First-principles data

formula & symmetry & system & functional & remark & result \\
\hline
GaP & - & point defect Sb_Ga, charge state +2 & r2SCAN & - & on-site force constant of Sb (in any direction) 13.5 eV/Å² \\
zinc-blende BP & - & point defect Sb_B, neutral charge state & PBEsol & rough, as its electronic state depends on the k-points & on-site force constant of Sb (softest direction) 18.6 eV/Å²; on-site force constant of Sb (intermediate direction) 19.5 eV/Å²; on-site force constant of Sb (stiffest direction) 19.5 eV/Å² \\
cubic diamond (C) & - & point defect Sb_C, electrically neutral, paramagnetic with 1 unpaired e⁻ & HSE06 & rough, as its electronic state depends on the k-points; the force constants are rough & on-site force constant of Sb (softest direction) 51.0 eV/Å²; on-site force constant of Sb (intermediate direction) 61.5 eV/Å²; on-site force constant of Sb (stiffest direction) 61.5 eV/Å² \\
ZnO & - & point defect Sb_Zn, charge state +1 & HSE06 & - & on-site force constant of Sb (softest direction) 16.5 eV/Å²; on-site force constant of Sb (intermediate direction) 17.2 eV/Å²; on-site force constant of Sb (stiffest direction) 18.3 eV/Å² \\
beta-Ga2O3 & C2/m, #12 & point defect Sb_Ga, uncharged, at the octahedral gallium position & HSE06 & - & on-site force constant of Sb (softest direction) 13.7 eV/Å²; on-site force constant of Sb (intermediate direction) 16.2 eV/Å²; on-site force constant of Sb (stiffest direction) 19.7 eV/Å² \\